DFT results

3R-MoS2 [R3m], C on S's site, on the 3a site with 3 Mo neighbours at a mean 2.40 Å by DD-RSH-CAM (remark: a further charge may be stable) => highest stable charge 0.00 e, lowest stable charge -1 e
the reaction NH3* + I* → NH2* + HI* on Ru/Si-terminated CsCl-type RuSi(110) by harmonic transition-state theory on RPBE//rev-vdW-DF2 => log10 of the forward rate constant in s⁻¹ (200 °C, per site at unit coverages) -7.3, log10 of the forward rate constant in s⁻¹ (300 °C, per site at unit coverages) -3.9, log10 of the forward rate constant in s⁻¹ (400 °C, per site at unit coverages) -1.6, log10 of the backward rate constant in s⁻¹ (300 °C, per site at unit coverages) 10.8